(100)-oriented LiNi₃O₄ surface in Pm3̄m by learned potential, on a structure that it relaxed and DFT didn't → MLIP adsorption energy of O (MLIP-relaxed structure, no DFT relaxation) 3.40 eV, MLIP adsorption energy of Cl (MLIP-relaxed structure, no DFT relaxation) 0.35 eV, oxygen adsorption energy minus chlorine adsorption energy from a machine-learning force field (MLFF), on an MLFF-optimised structure not optimised by DFT 3.05 eV